First-principles data

| Formula | Symmetry | System | Method | Remark | E_f [eV] |
|---|---|---|---|---|---|
| CdSn2I6 | C2/m | neutral interstitial I (I_{i}), 27-atom supercell, elemental reference states | r²SCAN+D3(BJ) | doubtful: the cell, or its vacuum, may be too small for this result | 0.98 |
| Hf2ZrTiSi8 | C222 | neutral missing Si atom (VSi) (next to 2 Hf, 9 Si, 1 Ti and 2 Zr), 24-atom supercell, elemental reference states | DFT-PBEsol | - | 2.61 |
| Sc3In3Al2N8 | P3m1 | neutral O at an interstitial site (O_{i}), 32-atom supercell, elemental reference states | MACE-MPA-0 (machine-learned potential) | - | 0.15 |
| ScHfTaO6 | P42nm | neutral missing Sc atom (VSc), 36-atom supercell, elemental reference states | MACE-MPA-0 (machine-learned potential) | - | 12.83 |
| CaSn2Sb | P4/mmm | neutral O at an interstitial site (O_{i}), 32-atom supercell, elemental reference states | DFT-PBEsol | - | -2.08 |
| K2AgCoH6 | P-3m1 | neutral K interstitial, 30-atom cell, from the pure elements | MACE-MPA-0 (machine-learned potential) | - | 0.85 |
| MgZn5O6 | Pm | neutral Zn vacancy (site 2 of 5), 24-atom cell, from the pure elements | SCAN+rVV10 | doubtful: it includes the strain energy of another functional's geometry | 6.01 |
| Hf2CSn | R-3m | neutral C vacancy, 28-atom cell, from the pure elements | hybrid DFT (HSE06) | doubtful: it includes the strain energy of another functional's geometry | 3.26 |